With DFT (r2SCAN), we obtain for Nb substituting for V in VP2O7 (C2/c) (1 in 4) a net magnetic moment of the simulation cell (spin only) of 4 μ_B and a max. atomic spin moment m<sub>s</sub> of 0.805 μ_B. With r²SCAN+D4, we obtain for a neutral indium vacancy defect (VIn) in In<sub>2</sub>S<sub>3</sub> (Cm) (35-atom simulation cell) a net magnetic moment of the simulation cell (spin only) of 1 μ_B and a max. atomic spin moment m<sub>s</sub> of 0.381 μ_B. With DFT (LDA), we obtain for Ag substituting for Mg (site 3 of 3) in Mg5ZnO6 (R3) (1 in 20) a net magnetic moment of the simulation cell (spin only) of 1 μ_B and a max. atomic spin moment m<sub>s</sub> of 0.351 μ_B. Calculations on a chlorine substitutional on sulfur (ClS) (site 3 of 4) in HfZrS<sub>2</sub>Se<sub>2</sub> (P3m1) (1 in every 12 substituted) with mBEEF (remark: doubtful: the moment doesn't fit the electron count, so bands are partly filled on this k-mesh) yield a net magnetic moment of the simulation cell (spin only) of 0.625 μ_B and a max. atomic spin moment m<sub>s</sub> of 0.148 μ_B. Calculations on a neutral thallium vacancy defect (VTl) in Tl<sub>3</sub>BO<sub>3</sub> (P6<sub>3</sub>/m) (28-atom simulation cell) with r²SCAN+rVV10 (remark: doubtful) yield a net magnetic moment of the simulation cell (spin only) of 0.335 μ_B and a max. atomic spin moment m<sub>s</sub> of 0.023 μ_B. Calculations on a chromium substitutional on aluminum (CrAl) in AlN (Fm-3m) (1 in every 27 substituted) with DFT-PBEsol yield a net magnetic moment of the simulation cell (spin only) of 3 μ_B and a max. atomic spin moment m<sub>s</sub> of 2.435 μ_B. With DFT-PBEsol, we obtain for an arsenic substitutional on selenium (AsSe) in Zn<sub>4</sub>S<sub>2</sub>SeTe (I-4) (1 in every 5 substituted) (remark: doubtful) a net magnetic moment of the simulation cell (spin only) of 0.297 μ_B and a max. atomic spin moment m<sub>s</sub> of 0.061 μ_B. With DFT-PBEsol, we obtain for a phosphorus substitutional on oxygen (PO) (site 3 of 4) in Ba<sub>4</sub>Zr<sub>3</sub>O<sub>10</sub> (I4/mmm) (1 in every 20 substituted) (remark: doubtful) a net magnetic moment of the simulation cell (spin only) of 0.333 μ_B and a max. atomic spin moment m<sub>s</sub> of 0.184 μ_B.